Simulation summary

TaNbNi$_{6}$ [Pmm2, No. 25]
functional: DFT-PBE
average DOS within approximately ±0.2 eV of the Fermi level: 0.648 states/eV per atom

VNbO$_{4}$ [Cmmm, No. 65]
functional: rSCAN
average DOS within approximately ±0.2 eV of the Fermi level: 0.413 states/eV per atom
spin polarisation of the electronic states near the Fermi level: 82.73 %
largest atomic spin magnetic moment: 1.625 Bohr magnetons

Ag5CuSn2 [Pm], +1% uniaxial strain along [100], other dimensions held
functional: DFT-PBEsol
average DOS within approximately ±0.2 eV of the Fermi level: 0.272 states/eV per atom
energy relative to the unstrained structure: 0.779 meV/atom
axial stress under uniaxial loading (tensile positive): 1.397 GPa

CrVSe$_{2}$Te$_{2}$ [P$\bar{6}$m2, No. 187], -3% isotropic strain within the (0001) plane
functional: rev-vdW-DF2
average DOS within approximately ±0.2 eV of the Fermi level: 0.525 states/eV per atom
spin polarisation of the electronic states near the Fermi level: -19.48 %
largest atomic spin magnetic moment: 0.655 Bohr magnetons
energy relative to the unstrained structure: 15.65 meV/atom
average in-plane stress (tensile positive): -4.033 GPa

ScNb3 [P2/m], -3% uniaxial strain along [100], other dimensions held
functional: DFT-r2SCAN
average DOS within approximately ±0.2 eV of the Fermi level: 1.191 states/eV per atom

Ce$_{2}$BiO$_{2}$ [I4/mmm, No. 139]
functional: SCAN
average DOS within approximately ±0.2 eV of the Fermi level: 1.000 states/eV per atom
spin polarisation of the electronic states near the Fermi level: 73.53 %
largest atomic spin magnetic moment: 0.696 Bohr magnetons

NbW$_{3}$CrN$_{5}$ [P3m1, No. 156], -1.5% isotropic strain within the (0001) plane
functional: DFT-PBEsol
average DOS within approximately ±0.2 eV of the Fermi level: 0.558 states/eV per atom
spin polarisation of the electronic states near the Fermi level: 15.08 %

SrPbNb2O6 [P4/mmm], +1% biaxial strain in the (001) plane
functional: optB88-vdW
average DOS within approximately ±0.2 eV of the Fermi level: 0.329 states/eV per atom
energy relative to the unstrained structure: 2.982 meV/atom
average in-plane stress (tensile positive): 3.495 GPa

Pd$_{2}$Ni$_{2}$SiGe$_{3}$ [Pm, No. 6], +2% isotropic strain within the (001) plane
functional: DFT-PBEsol
average DOS within approximately ±0.2 eV of the Fermi level: 0.285 states/eV per atom
energy relative to the unstrained structure: 6.907 meV/atom
average in-plane stress (tensile positive): 3.843 GPa

fluorite-type CoSi$_{2}$ [Fm$\bar{3}$m, No. 225], uniaxial strain ∥ [111]: +1%
functional: DFT-r2SCAN
average DOS within approximately ±0.2 eV of the Fermi level: 0.324 states/eV per atom
Fermi velocity averaged over the Fermi surface: 7.786 10⁵ m/s
energy relative to the unstrained structure: 0.780 meV/atom
axial stress under uniaxial loading (tensile positive): 2.198 GPa

Sr2RuTaO6 [P4/mmm], +1.6% biaxial strain in the (001) plane, other dimensions held
functional: DFT-PBEsol
average DOS within approximately ±0.2 eV of the Fermi level: 0.308 states/eV per atom
spin polarisation of the electronic states near the Fermi level: -24.72 %
largest atomic spin magnetic moment: 0.743 Bohr magnetons
energy relative to the unstrained structure: 8.951 meV/atom
average in-plane stress (tensile positive): 7.192 GPa

Ta$_{6}$AgAl [Pm$\bar{3}$, No. 200], (001) biaxial strain, ε$_{∥}$ = +1.5%, ε$_{⊥}$ = 0
functional: DFT (LDA)
average DOS within approximately ±0.2 eV of the Fermi level: 1.425 states/eV per atom
energy relative to the unstrained structure: 10.74 meV/atom
average in-plane stress (tensile positive): 6.771 GPa

Ge2ScGaTe5 [P3m1]
functional: DFT (LDA)
average DOS within approximately ±0.2 eV of the Fermi level: 0.388 states/eV per atom

KLaRu2O6 [I-42m], +1.5% biaxial strain in the (001) plane, other dimensions held
functional: DFT-r2SCAN
average DOS within approximately ±0.2 eV of the Fermi level: 0.299 states/eV per atom
spin polarisation of the electronic states near the Fermi level: -89.45 %
largest atomic spin magnetic moment: 1.408 Bohr magnetons
energy relative to the unstrained structure: 6.646 meV/atom
average in-plane stress (tensile positive): 5.956 GPa

NbC [P$\bar{6}$m2, No. 187], fixed NbN cell
functional: DFT-PBEsol
average DOS within approximately ±0.2 eV of the Fermi level: 0.707 states/eV per atom

L12 FeNi$_{3}$ [Pm$\bar{3}$m, No. 221], uniaxial strain ∥ [111]: +1.5%
functional: DFT-r2SCAN
average DOS within approximately ±0.2 eV of the Fermi level: 0.589 states/eV per atom
Fermi velocity averaged over the Fermi surface: 3.877 10⁵ m/s
spin polarisation of the electronic states near the Fermi level: -58.10 %
largest atomic spin magnetic moment: 3.145 Bohr magnetons
experiment: unstrained FeNi3 (Cu3Au type, Pm-3m): ordered moment 2.99 μB (for Fe, ordered state)